DFT results

r2SCAN gives the nickel zirconium nitride NiZr2N2 [I4/mmm] a quadrupole coupling size (Zr) of 15.8 MHz, a highest NQR line (Zr) of 4.74 MHz, a field gradient Vzz (N) of 2.39 ×10²¹ V/m², a field gradient's asymmetry (N) of 0.00, a quadrupole coupling size (N) of 1.18 MHz and a highest NQR line (N) of 0.886 MHz.
r2SCAN predicts that Ni2SiAs [Pbca] has a bulk modulus of 157 GPa.